Calculated properties

formula	space group	case	theory	remark	formation enthalpy [eV/atom]
Ag7Ni2	I4/mmm	started as I4/mmm	PET-OMat-S (machine-learned potential)	-	0.12
Ti2Si2O7	C2/m	-	vdW-DF-cx	doubtful: it includes the strain energy of another functional's geometry	-2.87